First-principles data

We ran DFT-r2SCAN on the (001) facet of CrB-type YGe (outermost layer YGe, subsurface YGe) and found that its isotropic surface stress f (tensile positive) is 2.2 N/m. When the (010) facet of strontium rhodium boride (Sr3Rh8B6) (space group Fmmm, #69) (outermost layer Sr3Rh2, subsurface 3 B and, on the other side, outermost layer 3 B, subsurface 6 Rh) is calculated with DFT-r2SCAN, the γ_avg is 1.70 J/m^2 and the mean tensile surface stress averaged over in-plane directions is 0.9 N/m. We ran DFT-HSE06 on the Al–F complex (Al_Hf–F_O) in monoclinic hafnium oxide (space group P21/c, #14) (remark: the host may rearrange around Al_Hf–F_O(+2); shallow levels aren't counted) and found that its highest charge state in which the defect is stable is 2 e. We ran r2SCAN with HSE06 band edges on F replacing O (F_O) in AgZnPO4 (silver zinc phosphate) (space group P21, #4) (site 2a at 0.33 0.47 0.16, in equilibrium with the phases into which the crystal would decompose) and found that its formation energy at the VBM for charge state +1 is -0.51 eV and its formation energy at the VBM for charge state -1 is 5.79 eV.